First-principles data

compound	symmetry	theory	result
NbBeSi	Pnma, No. 62	r2SCAN	formation enthalpy -0.49 eV per atom
Ta$_{3}$RhIr$_{2}$	P4/mmm, No. 123	r2SCAN	ε$_{1}$ at 633 nm 12; optical dielectric constant (imaginary part, 633 nm) 17
Re$_{6}$IrPd	P$\bar{6}$m2, No. 187	r2SCAN	density of states at the Fermi level with spin-orbit coupling 0.47 per eV per atom
YCrMnSi$_{2}$	I$\bar{4}$m2, No. 119	r2SCAN	average Bader volume per Y atom 15.2 Å3; average Bader volume per Cr atom 13.3 Å3; average Bader volume per Mn atom 14.0 Å3; average Bader volume per Si atom 20.9 Å3